Calculated properties

Calculations on Cd2Os2O7 (Fd-3m) with PBE yield a density of states within about 0.4 eV of the Fermi level of 0.545 states/eV per atom.